DD-RSH-CAM gives W_i in wurtzite AlN (remark: a lower state may be missing; this method missed its lab check on levels) a zero phonon line (hole capture at charge +1) of 3.58 eV, a relaxation energy (hole capture at charge +1) of 0.64 eV, a mean phonon energy (hole capture at charge +1) of 88 meV, a lower bound on the Huang Rhys factor (hole capture at charge +1) of 7.3, a classical barrier to nonradiative capture (hole capture at charge +1) of 3.36 eV and an emission peak if radiative (hole capture at charge +1) of 2.94 eV.
HISS + transition-state theory with a kT/h prefactor predicts that a Ge_2Si≡Ge• centre near the interface of SiO2 on relaxed Si0.25Ge0.75(001) (0.5 Å into the Si0.25Ge0.75 from interface 2, total charge 0, reaction: Ge-H → bare Ge + H in a nearby bond) (remark: one path at one site in one model; the same calculation in HSE06 missed its lab check) has a log10 of the zero-point-corrected forward rate per second (at 125 °C) of -20.3 and a log10 of the zero-point-corrected forward rate per second (at 400 °C) of -6.5.
LAK on r2SCAN geometries predicts that an O atom (bonded to 2 In and 1 Zn; 3.58 Å from the defect) at an O vacancy holding one H (charge +1; as H on metal; the missing O was bonded to 1 Ga and 2 Zn; nearest metals Zn at 1.7 Å, Zn at 1.8 Å, Ga at 2.6 Å, Zn at 3.1 Å and Ga at 3.2 Å) in amorphous 1:1:2 indium-gallium-zinc oxide (remark: such values missed their lab check; a learned potential made the glass) has a quadrupole coupling C_Q of ¹⁷O of 4.84 MHz.
r2SCAN+rVV10 gives the P21/c monoclinic phase of HfO2 with Mg dopants at 3.12% of cation sites and charge-neutralizing O vacancies at 1.56% of sites (in-plane lattice fixed to the polar phase's (111) plane at +1% biaxial strain, most stable orientation of this phase, one Hf31MgO63 special quasirandom structure) (remark: not checked against measurements) an energy relative to the polar Pca21 film of 24.8 meV per formula unit.